Calculated properties

When a Ni monomer on Ru(0001) is calculated with r2SCAN+rVV10, the shortest adatom–Ru bond length at the saddle point of the hop with the lowest activation energy is 2.36 Å, the height h at the TS of the most favorable hop, above the top atom of the clean surface is 1.87 Å, the Bader charge in the transition state (TS) of the easiest hop is 0.10 e and the adatom spin moment magnitude (Hirshfeld) at the lowest-barrier hopping saddle point is 1.02 μ_B.